Relaxed structures from a DFT study of Ni on B's site at the perfect screw dislocation in BN (F-43m)

They can include metastable forms and reference structures, such as a clean host or a free molecule. Learned potentials proposed many of the starting structures, and made any amorphous part.

The defect in the dipole's cell (B287N288Ni, charge -1, net moment 2 μB), relaxed in r2SCAN:
576
Lattice="13.5706 -12.5353 1.2763 13.1723 12.5353 -1.2763 0 0 10.2107" pbc="T T T"
B 9.374 6.503 -0.49
N 9.375 8.047 -0.473
N 10.878 3.886 -0.356
N 16.785 6.028 -0.353
B 18.265 6.557 -0.426
B 10.854 8.579 -0.353
N 15.318 3.928 -0.27
B 12.355 4.419 -0.313
B 16.788 4.468 -0.321
N 12.349 5.979 -0.34
B 13.822 6.518 -0.314
N 13.818 8.078 -0.291
B 15.285 8.619 -0.282
N 10.855 10.123 -0.278
N 13.874 1.821 -0.154
B 15.33 2.364 -0.187
N 15.269 10.185 -0.205
B 12.301 10.67 -0.185
N 12.473 -0.289 0.032
B 9.505 0.198 0.012
B 2.74 0.281 0.02
B 13.914 0.253 -0.016
B 16.914 -1.813 0.188
N 8.152 -0.38 0.25
B 7.047 0.391 0.242
N 2.704 1.849 0.168
B 4.154 2.398 0.249
N 11.045 -2.396 0.256
N 4.155 3.952 0.338
N 19.901 -2.376 0.431
N 9.572 -4.476 0.463
B 19.927 -3.916 0.492
B 8.083 -1.853 0.486
N 7.128 1.868 0.503
N 21.986 3.95 0.54
B 5.634 4.477 0.453
B 7.129 6.539 0.593
B 21.414 -1.884 0.725
B 21.939 2.423 0.665
B 6.574 -3.893 0.77
N 6.572 -2.33 0.817
N 20.464 1.893 0.838
B 8.647 2.335 0.789
N 8.639 3.895 0.759
B 19.007 4.483 0.836
N 10.122 5.97 0.835
N 19.01 6.036 0.807
N 5.088 -4.416 0.869
N 21.334 -0.463 0.869
N 17.53 3.954 0.946
B 10.129 4.414 0.859
B 11.604 6.499 0.911
B 16.041 6.543 0.943
N 11.603 8.052 0.936
B 20.34 0.374 1.043
B 17.53 2.395 1.037
N 13.104 3.903 0.997
B 14.573 4.442 0.994
N 14.568 6.004 0.965
N 16.036 8.106 0.964
B 13.07 8.595 0.994
B 3.552 -1.808 1.08
Ni 22.918 0.391 1.068
N 11.661 1.798 1.08
N 16.076 1.849 1.114
B 13.12 2.338 1.08
N 13.061 10.154 1.072
B 14.511 10.702 1.112
N 25.849 -0.306 1.228
N 3.5 -0.235 1.249
N 10.289 -0.316 1.345
N 14.664 -0.264 1.301
N 18.993 -0.21 1.305
B 0.538 0.247 1.285
B 11.716 0.226 1.267
B 4.921 0.325 1.329
B 16.106 0.28 1.255
B 14.704 -1.832 1.432
N 11.84 -10.755 1.484
B 13.298 -10.209 1.485
N 13.249 -2.372 1.471
N 17.672 -2.336 1.542
B 10.297 -1.874 1.53
N 4.904 1.88 1.522
N 13.294 -8.631 1.564
B 14.761 -8.095 1.563
N 14.758 -6.529 1.589
B 11.797 -6.027 1.641
B 16.231 -5.994 1.61
N 11.794 -4.468 1.61
N 16.223 -4.432 1.586
B 13.263 -3.934 1.552
B 17.698 -3.902 1.622
B 19.14 -1.801 1.561
B 10.323 -8.106 1.708
N 10.316 -6.547 1.721
N 8.835 -2.411 1.707
B 6.363 2.413 1.704
N 19.207 -6.51 1.751
B 8.827 -3.942 1.781
N 22.729 2.068 1.808
N 6.385 3.947 1.778
N 20.697 -4.445 1.856
B 7.883 4.443 1.945
B 21.24 4.484 1.925
N 7.883 5.995 1.938
B 7.325 -5.985 1.962
N 7.328 -4.432 1.966
B 22.201 -3.936 2.03
N 22.207 -2.402 2.089
N 19.749 3.968 2.077
B 9.375 6.505 2.061
B 18.265 6.56 2.129
N 9.377 8.052 2.078
B 4.338 -3.895 2.201
B 5.788 -1.791 2.248
N 9.427 1.781 2.227
B 19.729 2.424 2.157
N 10.879 3.886 2.196
B 12.356 4.419 2.239
B 16.788 4.469 2.233
N 12.35 5.978 2.211
N 16.786 6.029 2.201
B 13.824 6.517 2.238
B 10.859 8.577 2.197
N 4.32 -2.325 2.279
B 23.672 -1.846 2.279
N 18.266 1.884 2.324
B 10.896 2.318 2.279
N 15.318 3.929 2.283
N 13.82 8.078 2.261
B 15.287 8.619 2.271
N 10.863 10.118 2.284
N 15.272 10.185 2.347
N 13.874 1.822 2.4
B 15.33 2.364 2.367
B 12.311 10.674 2.37
N 1.305 -0.266 2.521
N 5.698 -0.203 2.529
B 13.914 0.254 2.538
B 18.271 0.32 2.507
N 12.473 -0.289 2.586
N 23.731 -0.337 2.581
N 16.85 -0.237 2.585
B 9.506 0.199 2.565
B 25.097 0.219 2.579
B 2.74 0.283 2.571
N 14.067 -10.716 2.712
B 15.52 -10.171 2.744
B 12.501 -1.854 2.725
B 16.916 -1.81 2.744
N 2.706 1.851 2.719
N 15.512 -8.605 2.828
N 14.01 -4.447 2.839
B 15.478 -3.913 2.83
N 11.046 -2.394 2.809
N 15.457 -2.348 2.752
N 8.152 -0.38 2.802
B 7.048 0.392 2.794
B 4.155 2.399 2.801
B 11.052 -10.15 2.91
N 11.089 -8.595 2.93
B 12.553 -8.096 2.875
B 16.98 -8.066 2.879
N 12.548 -6.535 2.896
N 16.979 -6.507 2.907
B 14.017 -6.008 2.867
B 11.05 -3.948 2.898
N 4.157 3.953 2.89
B 9.571 -6.016 3.046
B 18.46 -5.979 2.979
N 9.573 -4.471 3.016
N 18.455 -4.42 2.956
B 19.945 -3.894 3.046
N 19.938 -2.332 2.991
B 8.083 -1.852 3.039
B 5.635 4.478 3.005
N 7.129 1.868 3.055
B 22.022 2.419 3.109
N 21.985 3.976 3.139
B 7.13 6.539 3.144
N 8.074 -6.509 3.18
B 6.574 -3.891 3.325
B 21.459 -1.842 3.3
B 8.648 2.335 3.341
N 8.639 3.895 3.311
N 5.089 -4.414 3.422
N 6.572 -2.328 3.37
N 20.49 1.897 3.37
B 10.129 4.413 3.411
B 19.007 4.486 3.393
N 10.123 5.969 3.386
N 19.009 6.04 3.365
N 21.537 -0.37 3.53
N 13.104 3.902 3.55
N 17.529 3.957 3.502
B 14.574 4.442 3.547
N 14.569 6.004 3.517
B 11.605 6.496 3.463
B 16.042 6.543 3.497
N 11.606 8.048 3.486
N 16.037 8.106 3.516
B 13.074 8.592 3.545
B 3.554 -1.807 3.632
B 20.432 0.404 3.565
N 11.661 1.798 3.632
B 13.121 2.338 3.633
B 17.53 2.398 3.592
N 13.067 10.153 3.623
N 16.076 1.851 3.67
B 14.518 10.701 3.664
N 25.879 -0.29 3.8
N 3.502 -0.235 3.8
N 19.073 -0.201 3.846
B 11.717 0.227 3.821
B 22.904 0.187 3.789
B 0.557 0.253 3.844
B 16.107 0.282 3.813
N 10.29 -0.315 3.899
N 14.666 -0.262 3.857
B 4.922 0.325 3.881
B 13.31 -10.191 4.036
N 13.25 -2.37 4.025
B 14.706 -1.83 3.987
N 11.857 -10.718 4.053
N 13.302 -8.62 4.116
B 14.766 -8.088 4.117
N 14.763 -6.523 4.142
N 16.229 -4.426 4.138
B 13.265 -3.932 4.106
N 17.687 -2.326 4.095
B 10.298 -1.873 4.083
B 19.163 -1.789 4.119
N 4.905 1.88 4.074
B 11.8 -6.02 4.196
B 16.235 -5.989 4.162
N 11.796 -4.464 4.164
B 17.707 -3.895 4.175
N 22.79 1.813 4.21
B 10.319 -8.084 4.276
N 10.319 -6.535 4.28
N 19.209 -6.507 4.303
B 8.827 -3.939 4.337
N 8.836 -2.41 4.261
B 6.364 2.413 4.256
N 6.386 3.947 4.33
N 20.701 -4.443 4.408
B 7.325 -5.979 4.524
N 7.327 -4.428 4.522
B 7.883 4.441 4.497
B 21.252 4.474 4.465
N 7.883 5.993 4.49
B 22.203 -3.945 4.582
N 22.213 -2.416 4.646
N 19.754 3.962 4.628
B 9.376 6.5 4.613
N 9.379 8.044 4.628
B 19.743 2.417 4.696
N 10.879 3.884 4.748
B 18.265 6.559 4.684
B 10.86 8.568 4.743
B 4.339 -3.895 4.755
N 4.322 -2.325 4.831
B 23.681 -1.883 4.827
B 5.789 -1.79 4.801
N 9.427 1.78 4.78
B 10.895 2.318 4.831
N 15.318 3.929 4.837
B 12.356 4.417 4.791
B 16.788 4.469 4.787
N 12.351 5.974 4.762
N 16.785 6.03 4.755
B 13.824 6.515 4.791
N 13.821 8.076 4.812
B 15.289 8.618 4.823
N 10.862 10.119 4.821
N 18.277 1.881 4.873
B 15.331 2.365 4.921
N 15.275 10.184 4.899
B 12.316 10.669 4.915
N 23.673 -0.318 5.028
N 13.874 1.822 4.953
N 1.316 -0.265 5.076
N 12.474 -0.288 5.139
N 5.699 -0.202 5.081
N 16.87 -0.236 5.132
B 9.506 0.199 5.118
B 25.1 0.221 5.106
B 2.747 0.283 5.125
B 13.915 0.255 5.093
B 18.302 0.323 5.053
N 14.078 -10.709 5.264
B 15.526 -10.168 5.296
N 15.463 -2.347 5.304
B 12.501 -1.853 5.278
B 16.925 -1.808 5.296
B 7.048 0.392 5.346
N 2.71 1.852 5.272
B 11.087 -10.208 5.408
N 15.516 -8.602 5.381
B 12.549 -8.108 5.427
B 16.982 -8.064 5.432
N 12.544 -6.542 5.449
B 14.017 -6.011 5.419
N 14.011 -4.447 5.392
B 15.481 -3.912 5.382
N 11.046 -2.393 5.363
N 8.152 -0.38 5.356
B 4.157 2.399 5.354
N 4.158 3.953 5.443
N 11.076 -8.629 5.48
N 16.981 -6.506 5.46
B 18.461 -5.979 5.532
N 18.457 -4.421 5.509
B 11.05 -3.948 5.452
N 19.944 -2.338 5.549
B 9.57 -6.015 5.604
N 9.572 -4.47 5.572
B 19.948 -3.899 5.601
B 8.083 -1.852 5.593
N 7.128 1.868 5.607
B 22.033 2.333 5.609
B 5.634 4.477 5.558
N 8.074 -6.509 5.741
N 22.007 3.91 5.652
B 7.129 6.534 5.697
B 6.574 -3.89 5.88
N 6.572 -2.328 5.925
B 21.462 -1.86 5.864
N 20.502 1.869 5.908
B 8.647 2.335 5.894
N 8.639 3.893 5.863
B 19.012 4.478 5.942
N 10.123 5.964 5.938
N 19.011 6.035 5.917
N 5.088 -4.414 5.976
B 10.128 4.411 5.963
B 11.606 6.491 6.012
B 16.041 6.543 6.05
N 11.607 8.038 6.031
N 21.53 -0.388 6.087
B 20.429 0.385 6.138
B 17.537 2.394 6.144
N 13.103 3.902 6.103
N 17.532 3.953 6.054
B 14.573 4.442 6.1
N 14.568 6.004 6.07
N 16.036 8.106 6.07
B 13.074 8.587 6.094
B 3.557 -1.808 6.185
N 11.66 1.798 6.185
N 16.081 1.849 6.222
B 13.12 2.338 6.186
N 13.069 10.148 6.168
B 14.519 10.699 6.214
N 25.868 -0.299 6.331
B 22.894 0.182 6.328
N 14.671 -0.263 6.408
N 3.506 -0.235 6.353
N 19.075 -0.21 6.407
B 0.557 0.25 6.388
B 11.716 0.227 6.373
B 4.925 0.325 6.434
B 16.117 0.282 6.363
B 14.708 -1.83 6.538
N 10.289 -0.315 6.451
N 11.867 -10.734 6.591
B 13.319 -10.196 6.584
N 13.251 -2.371 6.577
N 17.688 -2.329 6.648
B 10.297 -1.874 6.636
N 4.906 1.88 6.627
N 13.301 -8.626 6.668
B 14.766 -8.09 6.669
N 14.762 -6.526 6.695
B 11.797 -6.029 6.748
B 16.235 -5.991 6.715
N 11.794 -4.469 6.716
N 16.228 -4.428 6.69
B 13.264 -3.935 6.658
B 17.707 -3.898 6.728
B 19.166 -1.8 6.679
N 22.805 1.775 6.723
B 10.323 -8.116 6.817
N 10.318 -6.552 6.83
N 8.835 -2.411 6.815
B 6.363 2.412 6.809
N 19.209 -6.51 6.855
B 8.826 -3.941 6.89
N 6.385 3.945 6.883
N 20.7 -4.451 6.96
B 21.259 4.437 7.007
N 7.881 5.988 7.043
B 7.328 -5.988 7.073
N 7.327 -4.431 7.077
B 22.203 -3.958 7.135
B 7.882 4.439 7.05
N 22.213 -2.434 7.191
N 19.76 3.946 7.176
B 9.374 6.495 7.165
B 18.265 6.557 7.234
N 9.376 8.033 7.179
B 4.338 -3.895 7.308
N 9.427 1.78 7.333
B 19.75 2.402 7.254
N 10.878 3.885 7.302
B 12.355 4.418 7.345
B 16.788 4.467 7.338
N 12.349 5.977 7.317
N 16.785 6.028 7.306
B 13.822 6.516 7.344
B 10.862 8.554 7.287
N 10.869 10.078 7.349
N 4.321 -2.325 7.385
B 23.685 -1.903 7.364
B 5.788 -1.79 7.355
N 18.284 1.874 7.426
B 10.895 2.318 7.384
N 15.318 3.929 7.389
N 13.818 8.077 7.365
B 15.286 8.619 7.376
N 23.686 -0.346 7.514
N 13.874 1.822 7.505
B 15.331 2.364 7.472
N 15.271 10.184 7.452
B 12.317 10.658 7.459
N 1.318 -0.268 7.62
N 5.699 -0.203 7.635
B 25.108 0.208 7.639
B 13.915 0.254 7.643
B 18.306 0.314 7.614
N 12.473 -0.289 7.691
N 16.871 -0.239 7.685
B 9.505 0.199 7.67
B 2.747 0.282 7.675
N 14.08 -10.714 7.813
B 15.528 -10.17 7.849
B 12.5 -1.855 7.83
B 16.923 -1.812 7.849
N 2.708 1.85 7.825
B 11.095 -10.225 7.945
N 15.514 -8.605 7.933
N 14.008 -4.451 7.944
B 15.478 -3.915 7.935
N 11.045 -2.396 7.915
N 15.46 -2.349 7.855
N 8.152 -0.38 7.908
B 7.047 0.392 7.901
B 4.155 2.398 7.907
N 11.076 -8.646 8.029
B 12.547 -8.116 7.98
B 16.98 -8.066 7.985
N 12.542 -6.549 8.001
N 16.979 -6.509 8.013
B 14.014 -6.015 7.972
B 11.048 -3.952 8.004
N 4.155 3.951 7.996
B 18.459 -5.983 8.084
N 9.572 -4.478 8.123
N 18.454 -4.425 8.061
N 19.938 -2.346 8.099
B 8.083 -1.852 8.145
B 5.633 4.475 8.111
B 9.571 -6.029 8.152
B 19.944 -3.906 8.153
N 7.128 1.868 8.161
B 22.028 2.313 8.189
N 22.01 3.892 8.203
B 7.125 6.53 8.249
N 8.08 -6.533 8.283
B 6.574 -3.892 8.43
B 21.462 -1.875 8.409
B 8.647 2.335 8.447
N 8.638 3.894 8.417
N 5.088 -4.415 8.528
N 6.571 -2.328 8.477
N 20.508 1.856 8.476
B 10.128 4.412 8.518
B 19.009 4.476 8.491
N 10.122 5.967 8.494
N 19.01 6.032 8.465
N 21.544 -0.407 8.603
N 17.53 3.951 8.604
N 14.567 6.004 8.623
B 11.603 6.497 8.57
B 16.041 6.543 8.602
N 11.602 8.048 8.592
N 16.035 8.106 8.622
B 3.553 -1.808 8.738
B 20.443 0.365 8.725
N 11.66 1.798 8.738
B 13.12 2.338 8.738
B 17.534 2.392 8.695
N 13.103 3.903 8.656
B 14.573 4.442 8.652
B 13.069 8.592 8.651
N 13.061 10.15 8.725
B 22.922 0.126 8.829
N 16.078 1.848 8.771
B 14.511 10.7 8.77
N 25.889 -0.309 8.862
N 3.501 -0.236 8.907
B 0.56 0.245 8.933
B 11.716 0.226 8.925
B 16.109 0.279 8.913
N 10.289 -0.316 9.003
N 14.665 -0.264 8.957
N 19.074 -0.22 8.969
B 4.922 0.325 8.988
N 11.872 -10.748 9.131
B 13.317 -10.204 9.135
N 13.248 -2.373 9.129
B 14.704 -1.832 9.089
N 13.298 -8.632 9.22
B 14.763 -8.094 9.222
N 14.759 -6.529 9.247
N 16.224 -4.432 9.243
B 13.262 -3.937 9.21
N 17.679 -2.334 9.198
B 10.297 -1.875 9.188
B 19.159 -1.813 9.235
N 4.904 1.88 9.181
B 11.795 -6.034 9.3
B 16.231 -5.994 9.268
N 11.793 -4.472 9.268
B 17.7 -3.903 9.28
N 22.839 1.731 9.26
B 10.323 -8.127 9.368
N 10.317 -6.559 9.381
N 19.205 -6.514 9.408
B 8.826 -3.944 9.44
N 8.835 -2.412 9.366
B 6.363 2.413 9.362
N 6.385 3.946 9.436
N 20.692 -4.459 9.512
B 7.327 -5.991 9.618
N 7.327 -4.434 9.624
B 7.882 4.441 9.604
B 21.245 4.457 9.553
N 7.882 5.992 9.597
B 22.195 -3.963 9.684
N 22.198 -2.45 9.734
N 19.752 3.954 9.724
B 19.738 2.412 9.809
B 4.337 -3.896 9.86
N 4.32 -2.325 9.938
B 23.693 -1.934 9.886
B 5.787 -1.791 9.907
N 23.762 -0.473 9.911
N 9.427 1.78 9.885
B 10.895 2.318 9.937
N 18.273 1.875 9.975
N 1.306 -0.268 10.178
N 5.698 -0.203 10.188
N 16.851 -0.24 10.23
B 25.095 0.17 10.171
B 18.281 0.31 10.165
N 14.073 -10.718 10.367
B 15.521 -10.172 10.403
N 15.455 -2.351 10.408
B 12.5 -1.855 10.382
B 11.09 -10.24 10.498
N 15.511 -8.607 10.486
B 12.543 -8.12 10.533
B 16.978 -8.069 10.537
B 14.013 -6.016 10.525
N 14.007 -4.452 10.497
B 15.476 -3.916 10.487
N 11.071 -8.649 10.583
N 12.54 -6.55 10.554
N 16.975 -6.513 10.565
B 18.454 -5.987 10.637
N 18.444 -4.436 10.614
B 11.048 -3.951 10.556
B 9.57 -6.025 10.7
N 8.076 -6.523 10.828
